crystal & space group & system & theory & remark & result \\
\hline
CdSnGe$_{2}$O$_{7}$ & Imma & Ag on the Cd site, 1 in 4 & r2SCANh & - & net μ$_{spin}$ per cell 1 Bohr magnetons; maximum local spin moment 0.477 Bohr magnetons \\
double perovskite Sc$_{2}$MnNiO$_{6}$ & - & neutral O vacancy (site 2 of 3), 40-atom cell & HSE06 & not the ground state & computed width of the largest electronic gap close to E$_{F}$ 1.490 eV; computed energy of the lowest unoccupied state relative to the highest occupied state 1.490 eV; net μ$_{spin}$ per cell 20 Bohr magnetons; maximum local spin moment 3.602 Bohr magnetons \\
CaZnIn$_{4}$(110) & Cmcm & 4.3 Å film & r2SCAN & - & electronic density of states near the Fermi level (within about 0.2 eV) 0.428 states/eV per atom \\
Ti$_{5}$TaCo$_{6}$(010) & Cmmm & 18.8 Å film & MACE-MPA-0 (machine-learned potential) & - & surface energy σ 1.8 J/m² \\
Ti2NbRu6Al3 & P-3m1 & (10-10) surface, 11.1 Å film & optB86b-vdW & doubtful: it includes the strain energy of another functional's geometry & surface energy σ 2.9 J/m² \\
Sc4AsSe4 & I4/m & - & BEEF-vdW & - & electronic density of states near the Fermi level (within about 0.4 eV) 0.372 states/eV per atom \\
YScO4 & Cm & (010) surface, 7.1 Å film & HSE06 & - & nearest-neighbor distance averaged over all atoms 1.865 angstrom; vertical distance between the film's topmost and bottommost nuclei 5.521 angstrom; closest atom–atom distance 1.431 angstrom \\
MoCo$_{3}$ & I4/mmm & neutral Mo vacancy, 32-atom cell, Mo-rich & SOGGA & doubtful: it includes the strain energy of another functional's geometry & defect formation enthalpy ΔH$_{f}$ 3.7 eV \\
K2TaSnO6 & Fm-3m & - & r2SCAN & - & electronic density of states near the Fermi level (within about 0.4 eV) 0.498 states/eV per atom \\
Ta$_{4}$SnC$_{2}$P(11-20) & P-6m2 & 6.5 Å film & HSE06 & - & electronic density of states near the Fermi level (within about 0.2 eV) 0.324 states/eV per atom \\
Ni$_{3}$PdPt$_{4}$Sn$_{4}$ & Cm & - & r2SCAN & doubtful: a label or description may not fit the structure that was computed & enthalpy of mixing ΔH$_{mix}$ from the P21/m end members PdPtSn and NiPtSn 33.40 meV per atom \\
CaPtAl(100) & Pnma & 14.2 Å film & r2SCAN & - & workfunction 4.1 eV \\
A15 trimolybdenum silicide & - & Sr on the Mo site, 1 in 24 & r2SCAN+D3(BJ)-ATM+SOC & - & substitutional energy 5.2 eV \\
In2PSb & P-3m1 & neutral In-on-P antisite (site 2 of 2), 36-atom cell & HSE06 & - & electronic density of states near the Fermi level (within about 0.4 eV) 0.378 states/eV per atom \\
TiW$_{3}$(110) & Fm-3m & 11.1 Å film & r2SCAN & - & workfunction 4.8 eV \\
Sc$_{3}$Ni$_{3}$LiZn$_{2}$Al$_{3}$ & Imm2 & - & r2SCAN & - & electronic density of states near the Fermi level (within about 0.4 eV) 0.478 states/eV per atom; VRH shear modulus G 54.33 GPa; polycrystalline Young's modulus (Hill) 140.0 GPa; enthalpy of mixing ΔH$_{mix}$ from the F-43m end members ScNiZnAl and ScNiLiAl -7.741 meV per atom; Hill-averaged Poisson ratio 0.289; aggregate compressional wave velocity V$_{P}$ 6.026 km/s \\
Ru$_{2}$AuAl$_{3}$(110) & P4/mmm & 10.9 Å film & MS0 & - & computed E$_{g}$ 0.0 eV \\
FeCoPt2 & Pmmm & (110) surface, 4.3 Å film & PBEsol & - & nearest-neighbor distance averaged over all atoms 2.522 angstrom; vertical distance between the film's topmost and bottommost nuclei 2.177 angstrom; closest atom–atom distance 2.472 angstrom \\
Sc$_{4}$RuZnGa$_{2}$ & R-3m & - & PET-OMat-S (machine-learned potential) & - & VRH shear modulus G 46.52 GPa; polycrystalline Young's modulus (Hill) 119.7 GPa; elastic stiffness constant C$_{11}$ 170.1 GPa; elastic stiffness constant C$_{12}$ 63.17 GPa; elastic stiffness constant C$_{13}$ 44.28 GPa; elastic stiffness constant C$_{33}$ 195.4 GPa \\
ZrOTe & P4/nmm & sheet, 1 layer & r2SCAN+D3(BJ) & - & hole conductivity effective mass (directional harmonic mean) 0.324 m0 \\
ZrVI$_{6}$ & P-31m & neutral I vacancy, 24-atom cell & r2SCAN & not the ground state & computed width of the largest electronic gap close to E$_{F}$ 0.400 eV; computed energy of the lowest unoccupied state relative to the highest occupied state 0.366 eV \\
NbRh & P2/m & - & PBEsol & - & closest atom–atom distance 2.717 angstrom \\
Sr$_{2}$CdTeO$_{6}$ & C2/m & neutral O vacancy (3-fold site), 30-atom cell, from the pure elements & r2SCAN+rVV10 & - & defect formation enthalpy ΔH$_{f}$ 3.6 eV \\
Ti$_{6}$CuAl$_{2}$ & P-62m & - & PET-MAD-S 1.6 (machine-learned potential) & - & elastic stiffness constant C$_{44}$ 64.74 GPa; frequency of the highest optical mode at Γ in the computed cell 377.2 1/cm; Hill-averaged Poisson ratio 0.278; aggregate compressional wave velocity V$_{P}$ 6.496 km/s; transverse wave speed c$_{T}$ in a polycrystalline solid 3.603 km/s; Debye temperature derived from elastic moduli 470.0 K \\